Simulation summary

When a surface Ru atom (bonded to H and 12 Ru; 2.1 Å below the adsorbate-free surface's top heavy atom; one of 3 alike) beside intact adsorbed AlH3(NMe3) on Ru(0001), with a full layer of H in fcc hollows (coverage 0.99 per nm²) is calculated with r2SCAN ΔSCF on r2SCAN+rVV10 geometries (remark: its lab check passed, but had no case like this), the Ru 3d5/2 binding energy (referenced to the Fermi level, calibrated to one measured line) is 280.01 eV, the ruthenium 3d5/2 core-electron binding energy shift (ΔCEBE) from the same level in the substrate is 0.02 eV, the Ru 3d5/2 BE shift from the substrate line (initial-state part only) is 0.04 eV and the ΔBE_final(Ru 3d5/2) vs. substrate peak is -0.02 eV.
We ran r2SCAN ΔSCF on r2SCAN+rVV10 geometries on a surface Ru atom (bonded to 6 Al and 4 Ru, and to Ru of the adsorbate; 0.1 Å above the adsorbate-free surface's top heavy atom; Ru-Al 2.53 to 2.63 Å, Ru-Ru 2.98 to 3.10 Å, Ru-adsorbate Ru 3.02 Å) beside intact adsorbed (benzene)(1,3-cyclohexadiene)ruthenium on clean (110)-oriented RuAl surface (coverage 1.00 × 10¹⁴ cm⁻²) (remark: its lab check passed, but had no case like this; partly dissociated, with a bond stretched by over 18%; its calibration, in a metal, may not carry over; at best metastable, as a reacted form is lower) and found that its Ru 3d5/2 binding energy (referenced to the Fermi level, calibrated to one measured line) is 278.66 eV.